r²SCAN run on CdAg2 [I4/mmm, #139], +1.5% (001) biaxial strain finished: D(E) averaged from about 0.2 eV below to about 0.2 eV above EF = 0.274 states/eV per atom
GGA-PBE run on CSi11 [C2, #5] finished: average volume per atom = 18.4 Å^3/atom
PET-OMat-S (machine-learned potential) run on HfTiV2Si4 [Pm] finished: arithmetic mean of the Voigt and Reuss shear moduli = 92.79 GPa, Young's modulus E in the Hill approximation = 232.1 GPa, Poisson's ratio (Voigt–Reuss–Hill average) = 0.251, longitudinal sound speed in the polycrystalline material = 6.686 km/s, polycrystalline transverse sound velocity = 3.856 km/s, Debye temperature derived from elastic moduli = 520.9 K
PBE+D3(BJ) run on VBiSe4 [Cm, #8], at 0.5 GPa finished: average volume per atom = 22.8 Å^3/atom
r2SCAN+D4 run on Cs2O6IBr [Cm] finished: theoretical bandgap = 3.47 eV
r2SCAN+SOC run on NbSi6C7 [R3m, #160] finished: D(E) averaged from about 0.4 eV below to about 0.4 eV above EF = 0.160 states/eV per atom
PBE+D3(BJ) run on AlGa2B3As6 [P3m1, #156] finished: ΔHf = 0.17 eV per atom
r²SCAN run on AuHO2, free-standing 2D crystal, uniaxial strain of +0.75% parallel to the shortest primitive vector finished: theoretical bandgap = 1.61 eV
r²SCAN run on phosgenite-type Pb2CO3Br2 finished: harmonic average of the effective mass of holes over crystal directions = 0.869 m_0
PBE0@PBE run on WSe2, free-standing 2D crystal finished: IP = 5.71 eV
SevenNet-0 (machine-learned potential) run on TaInO2 [P-6m2] finished: minimum optical phonon frequency ω_min at the Γ point (imaginary modes negative) = 22.11 cm⁻¹
GGA-PBE run on CrNbN2 [P3m1, #156] finished: average volume per atom = 11.8 Å^3/atom